With DFT (LDA), we obtain for the La-Cu-Al compound La2CuAl (space group Pmm2) a density of states N(E) averaged over approximately E_F ± 0.2 eV of 0.721 states/eV per atom and an avg. Fermi velocity v_F of 3.041 10⁵ m/s.

With DFT-HSE06, we obtain for Rb2HfCl4Br2 (space group I4/m) (remark: without LO-TO splitting) a highest phonon wavenumber at q = 0 (without LO–TO splitting) of 309 cm^-1.